First-principles data

B1 ScS (uniaxial strain ε = +2.4% along [001]) was studied in DFT (PBEsol), where its ρλ figure of merit for basal-plane transport equals 8.367 10⁻¹⁶ Ω m², its out-of-plane (c-axis) ρλ product equals 8.839 10⁻¹⁶ Ω m², its strain energy per atom equals 6.988 meV/atom and its uniaxial tensile stress (negative in compression) equals 5.330 GPa.

Within DFT (PBEsol), HfTi2C3 (space group No. 164) is found to have a ρλ figure of merit for basal-plane transport of 25.67 10⁻¹⁶ Ω m², an out-of-plane (c-axis) ρλ product of 21.58 10⁻¹⁶ Ω m², a Poisson's ratio from the Hill-averaged bulk and shear moduli of 0.211, a longitudinal sound velocity v_l (polycrystalline) of 7.913 km/s, a transverse wave speed c_T in a polycrystalline solid of 4.788 km/s and a Debye temperature from elastic constants of 715.3 K.

Within DFT (PBEsol), MoIr (space group P-3m1) is found to have a ρλ figure of merit for basal-plane transport of 5.939 10⁻¹⁶ Ω m² and an out-of-plane (c-axis) ρλ product of 10.76 10⁻¹⁶ Ω m².

Within DFT (PBEsol), HfZrN2 (space group P-6m2) is found to have a ρλ figure of merit for basal-plane transport of 27.48 10⁻¹⁶ Ω m², an out-of-plane (c-axis) ρλ product of 6.507 10⁻¹⁶ Ω m², a Poisson's ratio from the Hill-averaged bulk and shear moduli of 0.250, a longitudinal sound velocity v_l (polycrystalline) of 6.770 km/s, a transverse wave speed c_T in a polycrystalline solid of 3.907 km/s and a Debye temperature from elastic constants of 570.5 K.

face-centered tetragonal In (under an applied pressure of 0.5 GPa) was studied in DFT (PBE), where its ρλ figure of merit for basal-plane transport equals 7.225 10⁻¹⁶ Ω m² and its out-of-plane (c-axis) ρλ product equals 7.819 10⁻¹⁶ Ω m².

AlB2-type TaB2 (space group No. 191) was studied in r2SCAN meta-GGA, where its ρλ figure of merit for basal-plane transport equals 5.825 10⁻¹⁶ Ω m² and its out-of-plane (c-axis) ρλ product equals 5.535 10⁻¹⁶ Ω m².

hexagonal close-packed Lu (uniaxial strain ε = +2% along [0001]) was studied in r2SCAN meta-GGA, where its ρλ figure of merit for basal-plane transport equals 15.94 10⁻¹⁶ Ω m², its out-of-plane (c-axis) ρλ product equals 5.787 10⁻¹⁶ Ω m², its strain energy per atom equals 2.941 meV/atom and its uniaxial tensile stress (negative in compression) equals 1.604 GPa.

Ag (space group Fm-3m) (-2% biaxial strain in the (001) plane) was studied in r2SCAN meta-GGA, where its ρλ figure of merit for basal-plane transport equals 8.463 10⁻¹⁶ Ω m², its out-of-plane (c-axis) ρλ product equals 8.349 10⁻¹⁶ Ω m² and its average in-plane stress (tensile positive) equals -1.577 GPa.

Within DFT (PBEsol), hcp Y is found to have a ρλ figure of merit for basal-plane transport of 13.97 10⁻¹⁶ Ω m² and an out-of-plane (c-axis) ρλ product of 6.181 10⁻¹⁶ Ω m².

Within DFT (PBEsol), TiMoN (space group No. 119) is found to have a ρλ figure of merit for basal-plane transport of 17.32 10⁻¹⁶ Ω m², an out-of-plane (c-axis) ρλ product of 15.85 10⁻¹⁶ Ω m², a Poisson's ratio from the Hill-averaged bulk and shear moduli of 0.283, a longitudinal sound velocity v_l (polycrystalline) of 7.318 km/s, a transverse wave speed c_T in a polycrystalline solid of 4.029 km/s and a Debye temperature from elastic constants of 588.9 K.

CaC2-type LuC2 was studied in r2SCAN meta-GGA, where its ρλ figure of merit for basal-plane transport equals 11.38 10⁻¹⁶ Ω m² and its out-of-plane (c-axis) ρλ product equals 7.658 10⁻¹⁶ Ω m².

Ta (space group No. 229) (under biaxial strain of -0.75% in the (001) plane) was studied in r2SCAN meta-GGA, where its ρλ figure of merit for basal-plane transport equals 4.252 10⁻¹⁶ Ω m², its out-of-plane (c-axis) ρλ product equals 4.416 10⁻¹⁶ Ω m², its strain energy per atom equals 1.471 meV/atom and its average in-plane stress (tensile positive) equals -1.823 GPa.

Within DFT (PBEsol), TaNbC (space group No. 164) (m/n superlattice, m = 2, n = 2) is found to have a ρλ figure of merit for basal-plane transport of 27.42 10⁻¹⁶ Ω m², an out-of-plane (c-axis) ρλ product of 26.67 10⁻¹⁶ Ω m², a Poisson's ratio from the Hill-averaged bulk and shear moduli of 0.302, a longitudinal sound velocity v_l (polycrystalline) of 5.939 km/s, a transverse wave speed c_T in a polycrystalline solid of 3.164 km/s and a Debye temperature from elastic constants of 439.7 K.

Within r2SCAN meta-GGA, L12 TaCo3 (space group No. 221) (uniaxial strain ε = +2% along [001]) is found to have a ρλ figure of merit for basal-plane transport of 10.98 10⁻¹⁶ Ω m², an out-of-plane (c-axis) ρλ product of 10.65 10⁻¹⁶ Ω m², a strain energy per atom of 4.438 meV/atom and a uniaxial tensile stress (negative in compression) of 6.082 GPa.

B1 YSe ((001) plane strained biaxially by +2%, remaining dimensions unchanged) was studied in r2SCAN meta-GGA, where its ρλ figure of merit for basal-plane transport equals 11.22 10⁻¹⁶ Ω m², its out-of-plane (c-axis) ρλ product equals 10.69 10⁻¹⁶ Ω m², its strain energy per atom equals 12.97 meV/atom and its average in-plane stress (tensile positive) equals 4.046 GPa.

AgCuRu (space group No. 156) was studied in DFT-LDA, where its ρλ figure of merit for basal-plane transport equals 5.619 10⁻¹⁶ Ω m² and its out-of-plane (c-axis) ρλ product equals 10.13 10⁻¹⁶ Ω m².

Pt (space group Fm-3m) (+3% biaxial strain in the (001) plane) was studied in DFT-LDA, where its ρλ figure of merit for basal-plane transport equals 3.611 10⁻¹⁶ Ω m² and its out-of-plane (c-axis) ρλ product equals 3.484 10⁻¹⁶ Ω m².

β-Sn was studied in r2SCAN meta-GGA, where its ρλ figure of merit for basal-plane transport equals 8.233 10⁻¹⁶ Ω m² and its out-of-plane (c-axis) ρλ product equals 9.486 10⁻¹⁶ Ω m².

MoAg (space group No. 129) was studied in r2SCAN meta-GGA, where its ρλ figure of merit for basal-plane transport equals 8.787 10⁻¹⁶ Ω m² and its out-of-plane (c-axis) ρλ product equals 10.48 10⁻¹⁶ Ω m².

Y2C (space group No. 166) (uniaxial strain ε = -3% along [0001]) was studied in DFT (PBEsol), where its ρλ figure of merit for basal-plane transport equals 14.61 10⁻¹⁶ Ω m², its strain energy per atom equals 6.555 meV/atom and its uniaxial tensile stress (negative in compression) equals -3.176 GPa.

Within r2SCAN meta-GGA, MoAl2 (space group No. 191) is found to have a ρλ figure of merit for basal-plane transport of 10.47 10⁻¹⁶ Ω m² and an out-of-plane (c-axis) ρλ product of 9.968 10⁻¹⁶ Ω m².

Within DFT (PBEsol), Nb3CN (space group No. 160) is found to have a ρλ figure of merit for basal-plane transport of 8.514 10⁻¹⁶ Ω m², an out-of-plane (c-axis) ρλ product of 9.500 10⁻¹⁶ Ω m², a Poisson's ratio from the Hill-averaged bulk and shear moduli of 0.309, a longitudinal sound velocity v_l (polycrystalline) of 7.242 km/s, a transverse wave speed c_T in a polycrystalline solid of 3.805 km/s and a Debye temperature from elastic constants of 546.3 K.

hcp Sc (space group P63/mmc) (-4.5% uniaxial strain along [0001]) was studied in DFT (PBEsol), where its ρλ figure of merit for basal-plane transport equals 13.48 10⁻¹⁶ Ω m², its out-of-plane (c-axis) ρλ product equals 4.868 10⁻¹⁶ Ω m², its strain energy per atom equals 14.97 meV/atom and its uniaxial tensile stress (negative in compression) equals -4.585 GPa.

WTaN2 (space group P3m1) was studied in r2SCAN meta-GGA, where its ρλ figure of merit for basal-plane transport equals 9.060 10⁻¹⁶ Ω m² and its out-of-plane (c-axis) ρλ product equals 14.05 10⁻¹⁶ Ω m².